Calculated properties

Formula	Space group	Functional	Remark	Calculated Eg^dir [eV]
PrNpO2I2	P4mm	HSE06	4f levels left out	3.10